Crystal, System, Theory, Average effective coordination number of Lu, Average bond length lav of Lu [angstrom], Average effective coordination number of Hf, Average bond length lav of Hf [angstrom], Average effective coordination number of O, Average bond length lav of O [angstrom]
monoclinic (P21/c) HfO2 with Lu on 6.25% of the cation sites and compensating vacancies on 1.56% of the O sites, "clamped to the polar phase's (001) plane at -2% biaxial strain, in its own lowest orientation, one quasi-random Hf30Lu2O63 cell", r²SCAN+rVV10, 6.2, 2.180, 6.6, 2.106, 3.4, 2.109